Computed values

When Mn adatom on free-standing graphene with a divacancy having 4 edge C atoms substituted by O is calculated with RPBE on r2SCAN+rVV10 geometries (remark: not checked against measurements; assumes that the spin changes freely), the permeation barrier across the sheet, referenced to the landing site is 0.76 eV. When one Bi atom on free-standing monolayer 1T-PtSe2 with one Se vacancy in the upper face is calculated with r2SCAN+rVV10 (remark: not checked against measurements; may not be converged), the penetration barrier from above, relative to the landing site is 3.34 eV and the bottom-to-top penetration barrier (E$_b$) from the as-landed adsorbed state is 1.28 eV. When one Ni atom on unsupported monolayer h-BN with a four-atom pore (one N and its three neighbours missing) is calculated with r2SCAN+rVV10 (remark: not checked against measurements; leaving the opening costs more), the permeation barrier across the sheet, referenced to the landing site is 0.05 eV. We ran rev-vdW-DF2 on r2SCAN+rVV10 geometries on single Sn atom on S-deficient freestanding monolayer 1H-WS$_2$, two neighbouring S atoms removed from the top surface (remark: not checked against measurements; assumes that the spin changes freely) and found that its penetration barrier from above, relative to the landing site is 5.60 eV and its bottom-to-top penetration barrier (E$_b$) from the as-landed adsorbed state is 4.00 eV. We ran r2SCAN+rVV10 on a lone magnesium (Mg) atom on free-standing monolayer h-BN with a six-atom vacancy cluster forming one ring (remark: not checked against measurements; the atom falls into the opening, which then holds it; leaving the opening costs more) and found that its permeation barrier across the sheet, referenced to the landing site is 0.00 eV. When one Bi atom on free-standing monolayer 1H-WS2 with one S vacancy in the upper face is calculated with RPBE on r2SCAN+rVV10 geometries (remark: not checked against measurements), the penetration barrier from above, relative to the landing site is 9.36 eV and the bottom-to-top penetration barrier (E$_b$) from the as-landed adsorbed state is 7.56 eV. We ran rev-vdW-DF2 on r2SCAN+rVV10 geometries on one Au atom on free-standing pristine monolayer 1T-TiS2 (remark: not checked against measurements) and found that its permeation barrier across the sheet, referenced to the landing site is 1.99 eV. We ran r2SCAN+rVV10 on one Hf atom on free-standing graphene with a single C vacancy (remark: not checked against measurements; leaving the opening costs more) and found that its permeation barrier across the sheet, referenced to the landing site is 5.13 eV. When single Rh atom on free-standing monolayer 1H-MoSe$_2$ with one Se of the top layer substituted by O is calculated with RPBE on r2SCAN+rVV10 geometries (remark: not checked against measurements), the penetration barrier from above, relative to the landing site is 1.91 eV and the bottom-to-top penetration barrier (E$_b$) from the as-landed adsorbed state is 2.24 eV. When unsupported defect-free monolayer hexagonal BN carrying a single hydrogen atom is calculated with rev-vdW-DF2 on r2SCAN+rVV10 geometries (remark: r2SCAN+rVV10 missed the one such barrier measured; bonds of the sheet break open; the atom probably desorbs more easily than it passes; partly strain, at r2SCAN+rVV10's lattice constant), the activation energy for crossing the sheet from the site where it lands is 2.89 eV. We ran HSE06+rVV10 on r2SCAN+rVV10 geometries on single indium atom on free-standing graphene with a C monovacancy under a 6% biaxial tensile strain (remark: not checked against measurements) and found that its permeation barrier across the sheet, referenced to the landing site is 0.23 eV. We ran r2SCAN+rVV10 on one Ir atom on freestanding graphene containing a 55-77 Stone-Wales defect (remark: not checked against measurements; the atom heals the defect; the highest hop lies on one face, not in the crossing) and found that its permeation barrier across the sheet, referenced to the landing site is 2.17 eV.